Calculated properties

Si(100)-(2×1), with one H on each dimer atom, surface Si atom (bonded to H and 3 Si, and to B of the adsorbate; 0.1 Å below the adsorbate-free surface's top heavy atom) beside intact adsorbed BH3, coverage 0.85 per nm² by r²SCAN ΔSCF on r²SCAN+rVV10 geometries (remark: its lab check passed, but had no case like this) => Si 2p3/2 XPS binding energy referred to the vacuum level of the surface before adsorption and calibrated to a single measured peak 104.82 eV, ΔEB(Si 2p3/2) relative to the substrate line 0.97 eV, initial-state Si 2p3/2 chemical shift referenced to the substrate signal 0.75 eV, screening component of the substrate-referenced silicon 2p3/2 binding-energy shift 0.22 eV